First-principles data

Compound & Symmetry & Case & Functional & Remark & Result \\
\hline
Al:ZrO$_2$ in the antipolar Pbca phase, 12.5 cation% Al, with compensating V_O on 3.12% of O sites & - & on a (111) polar-phase template at 0% epitaxial strain, in its own energetically favored orientation, one Zr$_{28}$Al$_4$O$_{62}$ quasirandom configuration & HSE06 on r2SCAN+rVV10 geometries & not checked against measurements & calculated energy gap (counting any defect levels) 5.06 eV \\
amorphous ternary oxide containing indium and zinc in a mole ratio of 1 to 5 & - & O atom (bonded to 4 Zn; 3.68 Å from the defect) at interstitial H (charge +1; as a hydroxyl; nearest metals In at 2.5 Å, Zn at 2.5 Å, Zn at 2.6 Å, Zn at 2.8 Å and Zn at 2.8 Å) & r2SCAN meta-GGA & not checked against measurements; a learned potential made the glass; includes a lasting rearrangement of the glass; without the cell's charged background, about 0.2 eV higher per unit of positive charge; with the core hole its sign may differ & initial-state contribution to the O 1s binding energy shift from the average over O atoms in the defect-free film -0.50 eV; ΔE$_B$(O 1s, initial state) with respect to the same site in the defect-free cell -0.01 eV \\
α-cristobalite SiO$_2$(101) at a hydroxyl coverage of 4.9 nm⁻² (one OH per silanol Si) & - & reaction La-O-H* + SiH3(NiPr2) → La-O-SiH3* + HNiPr2 (next cycle's ligand exchange; following O-H* + LaCp3 → O-La(C5H5)2* + CpH and then O-La(C5H5)2* + H2O → O-La(C5H5)(OH)* + CpH and then O-La(C5H5)(OH)* + H2O → O-La(OH)2* + CpH; the grafted La is bonded to two O and two OH of the surface), lateral cell size 1.63 nm² & r2SCAN+rVV10 & the reference surface relaxed to a lower form; the starting fragment isn't quite the equation's & net change over the step in the simulation cell's out-of-plane dipole (positive outwards, initial surface to final surface, any gas-phase product removed) -0.10 e Å \\
wurtzite AlN & P6$_3$mc, no. 186 & Si$_{\mathrm{Al}}$-Zr$_{\mathrm{Al}}$, charge 0, spin 1, about C1 symmetry, nucleus: Al with 4 N at 1.84 to 1.90 Å, 3.22 Å from the atom with the most spin & r2SCAN on HSE06 geometries & - & ²⁷Al C$_Q$ -2.90 MHz; spin-up minus spin-down electron count in the atom's Voronoi cell 0.014 electrons \\
MoF$_6$ on aminated m-HfO$_2$(001) with 3.8 nm⁻² of bridging NH$_2$ and 3.8 nm⁻² of bridging OH & - & coverage 0.95 per nm², reacted: split into MoF5 (on O) and F (on Hf), 1 Mo-F bond opened & ωB97M-V//r2SCAN+rVV10 & not checked against measurements; the surface is metastable, as it has a lower form; other products may be lower & reactive chemisorption energy, gas-phase reference (negative = exothermic) -2.77 eV \\
cubic InP & F-43m, no. 216 & Cd$_{\mathrm{In}}$-O$_{\mathrm{P}}$, charge 0, atom: O with 3 In at 2.24 Å and 1 Cd at 2.69 Å, part of the defect & HSE06 ΔSCF on r2SCAN geometries & such values missed their lab check; HSE06 may give another structure; one k-point can split like atoms by about 0.3 eV & O 1s binding energy minus that of oxygen substituting for phosphorus in charge state +1 -0.50 eV \\
orthorhombic TiSi$_2$ & Cmcm, no. 63 & isolated 0.8 nm thick (110) slab, 14-layer slab, Si-terminated on both sides, outermost Si–Si interlayer spacing 0.40 Å before relaxation, transport along [001] at 300 K & RPBE on rescaled r2SCAN geometries & not checked against measurements & G$_{ball}$/W (ΔE$_F$ = -0.2 eV) 5.70 G₀/nm; G$_{ball}$/W (ΔE$_F$ = -0.1 eV) 5.23 G₀/nm; G$_{ball}$/W (ΔE$_F$ = +0.1 eV) 4.13 G₀/nm; G$_{ball}$/W (ΔE$_F$ = +0.2 eV) 3.42 G₀/nm \\
the reaction 2 Ni(CH2CHCH2)Cp(g) + 6 Al(CH3)2Cl(g) → Ni2Al3(s) + 3 Al(CH3)Cl2(g) + 7 C2H2(g) + 11 CH3(g) & - & - & ωB97M-V with measured sublimation enthalpies and rev-vdW-DF2's formation energy of the solid & this method missed its lab check & enthalpy of reaction at 298 K 27.34 eV \\
monoclinic ZnGaInO$_4$ & P2/m, no. 10 & Mg$_{\mathrm{Zn}}$-W$_{\mathrm{In}}$, Ga and Zn ordered in rows, charge +1, spin 1, on the In site with 6 O at a mean 2.19 Å, about C1 symmetry & HSE06 hybrid DFT & sensitive to the k-mesh & total spin population on the Ga atoms 0.01 electrons; total spin population on the In atoms 0.07 electrons; total spin population on the Mg atoms 0.00 electrons; total spin population on the O atoms 0.38 electrons; total spin population on the W atoms 1.54 electrons; total spin population on the Zn atoms 0.01 electrons \\
surface reaction HCOOH(ads) → HCO(ads) + OH(ads) on C$_2$H$_5$-covered Ru(0001) (4.9 C$_2$H$_5$ per nm²) & - & lateral cell area: 1.02 nm² & harmonic transition-state theory on RPBE//rev-vdW-DF2 & the layer has a lower arrangement that the search missed; the search may have missed a lower arrangement of the layer & log10 of the reverse rate constant in s⁻¹ at 300 °C, per site at unit coverages 6.0 \\
Ta$_2$O$_5$ (amorphous) & - & reaction Ta-O + CH3OH → Ta-OCH3 + H-O of one molecule with one Ta-O bond, for one 1.9 Å Ta–O bond chosen for its low-energy transition state, attacked Ta coordinated by 6 O, leaving O by 2 Ta, Ta–O–Ta angle 130° & PBE0-D3(BJ) on r2SCAN+rVV10 geometries & a learned potential made the glass; the attacked bond doesn't fully break & calculated gamma-point energy gap of the simulation cell at the TS geometry 5.50 eV; calculated E$_g$(Γ) of the product cell 5.32 eV \\
HfZrO4 & Pc & Ag on Hf's site, net spin 1 μB at charge -2 and 0 μB at charge -3 & HISS & this method missed its lab check & trap level E$_t$ − E$_v$ (-3/-2) 3.34 eV; trap depth E$_c$ − E$_t$ (-3/-2) 3.16 eV \\
GeS$_2$ (amorphous) & - & reaction Ge-S + HBr → Ge-Br + H-S of one molecule with one Ge-S bond, for one representative 2.22 Å Ge–S bond, attacked Ge coordinated by 4 S, leaving S by 2 Ge, Ge–S–Ge angle 106° & rev-vdW-DF2 on r2SCAN+rVV10 geometries & barely checked against measurements; a learned potential made the glass; probably about 0.2 eV too low, to judge by coupled cluster on molecules; the highest of 2 saddles & saddle-point energy (isolated molecule + pristine glass taken as zero) 0.53 eV; activation barrier ΔE‡ referenced to the molecule's most stable precursor state at the bond 0.87 eV \\
cubic CdTe & - & Rh$_{\mathrm{Cd}}$ defect & HSE06 hybrid DFT & spin-orbit coupling matters here, and is left out; less sure for a partly filled d or f shell & trap level E$_t$ − E$_v$ (-1/0) 1.22 eV; trap depth E$_c$ − E$_t$ (-1/0) 0.35 eV \\
clean Si(111) 2×2 surface with Si adatoms & - & reaction SbCl3(g) → SbCl2* + Cl* (dissociative adsorption; SbCl2 goes to the Si rest atom and Cl to the Si adatom) at an adatom and the nearest rest atom (bare Si and bare Si), lateral cell area of 1.54 nm² & HSE06-D3(BJ)//r2SCAN+rVV10 & not checked against measurements; other bonds change too & reaction energy from separated reactants to product -2.38 eV \\
bare Ir(111) & - & Cl atom (bonded to Si, and to Ir of the surface) of intact adsorbed SiMe2Cl2, coverage 0.98 per nm² & PBEsol ΔSCF on r2SCAN+rVV10 geometries & not checked against measurements; at best metastable, as a reacted form is lower & core-level Cl 2p3/2 binding-energy shift (relative to Cl bonded to Si in gaseous SiMe2Cl2, after adding the adsorbate-free surface's work function) -0.91 eV \\
amorphous Al2O3 with 7.2 F per nm² & - & C atom (bonded to 2 C and F; one of 2 alike) of intact adsorbed hexafluorobutadiene, coverage 0.90 per nm² & r2SCAN ΔSCF on r2SCAN+rVV10 geometries & not checked against measurements; one small patch, and a learned potential made the glass; the surface is metastable, as it has a lower form & C 1s XPS binding-energy shift vs. the C with 2 C and F neighbors in gas-phase C$_4$F$_6$ 0.19 eV; initial-state part of the C 1s shift (relative to C bonded to 2 C and F in gaseous C4F6) 1.01 eV; final-state (screening) part of the C 1s shift (relative to C bonded to 2 C and F in gaseous C4F6) -0.82 eV \\
clean Mo(110) surface & - & N atom (bonded to 2 C and Hf) of intact adsorbed Hf(NEt2)4, adsorbed at an areal density of 0.65/nm² & r2SCAN on r2SCAN+rVV10 geometries & - & Bader charge on N in the ground state -1.27 e \\
copper (111) (clean starting surface, added fluorine coverage 9.1 nm⁻²) & - & recoil ejection of F from the surface, F knocked outward at 0° to the surface normal, no atom higher, 3 F-Cu bonds to the substrate, 0.66 nm² supercell at 0 K & RPBE on r2SCAN geometries & the same calculation in r2SCAN missed its lab check on differences between elements' cohesive energies & single-point removal energy of neutral F with no geometry optimization 3.30 eV \\
bare θ-TaN(0001), ending in Ta & - & surface Ta atom (bonded to H and 3 N, and to O of the adsorbate; level with the adsorbate-free surface's top heavy atom) beside reacted acetic acid (split into C2H3O (on Ta), O (on Ta) and H (on Ta)), adsorbed at an areal density of 1.12/nm² & PBEsol ΔSCF on r2SCAN+rVV10 geometries & its lab check passed, but had no case like this; the surface is metastable, as it has a lower form; its calibration, in a metal, may not carry over; other products may be lower & E$_B$(Ta 4f7/2) (E$_F$ = 0, calibrated to one experimental line) 23.04 eV \\
OH/H-terminated Si$_{0.5}$Ge$_{0.5}$(100) (OH on Si and H on Ge in each dimer, alternating sides of the row) & - & etch step (*GeH)(*Si)2Si(OH) + HF(g) + H2O(g) → (*Si)2SiF(OH) + *GeH2 + H2O(g) (HF breaking the Si-Ge dimer bond, with H2O as the proton's relay), reacting Si initially bonded to O (1.66 Å), Si (2.35 Å), Si (2.36 Å) and Ge (2.47 Å), breaking the 2.47 Å bond, cell area 1.22 nm² & RPBE//r2SCAN+rVV10 & not checked against measurements; one random arrangement of the alloy & simultaneous adsorption energy of both reactant molecules (below zero when bound) -0.57 eV; E$_{rxn}$ (non-interacting products minus non-interacting reactants) -0.91 eV; relative energy of the adsorbed product state (separated reactants = 0) -0.95 eV; desorption energy of the gas-phase product 0.04 eV \\
β-Si$_3$N$_4$ & P6$_3$/m, no. 176 & C$_{\mathrm{Si}}$-Ti$_{\mathrm{Si}}$, overall spin moment 0 μB when the defect charge is -2, 1 μB when it is -3, metastable arrangement when it is -2 & r2SCAN + one-dimensional multiphonon theory with HSE06 coupling & it has rearranged away from the named sites; the repulsion is overstated; such values missed their lab check badly, and real capture can be far faster & direct nonradiative multiphonon electron capture cross section at T = 300 K, initial charge state -2 1.9e-21 cm² \\
α-GaN & - & Pb$_{\mathrm{Ga}}$ defect, charge state -1, free-carrier scattering neglected, defect concentration 1 × 10²⁰ cm⁻³, directionally averaged & r2SCAN + T-matrix and Boltzmann transport & this method missed its lab check on dopants that give free carriers; the defect's scattering is probably a little low & thermal conductivity (lattice part, 200 K) 98.0 W/m-K; thermal conductivity (lattice part, 400 K) 62.7 W/m-K; thermal conductivity (lattice part, 600 K) 48.5 W/m-K \\
wurtzite AlN doped with 8.33% Fe on the cation sites & - & cell and ions relaxed to zero stress, single Al$_{44}$Fe$_4$N$_{48}$ SQS cell & r2SCAN+rVV10 & - & average Born effective charge of Al perpendicular to the c axis 2.58 e; mean Z*$_∥$(Al), parallel to c 2.72 e; average Born effective charge of Fe perpendicular to the c axis 2.13 e; mean Z*$_∥$(Fe), parallel to c 2.42 e; average Born effective charge of N perpendicular to the c axis -2.54 e; mean Z*$_∥$(N), parallel to c -2.70 e \\